{"formula": "Li2GeIrO6", "sg": "Pnn2", "xc": "r²SCAN", "shear modulus [GPa]": 75, "Young's modulus [GPa]": 189}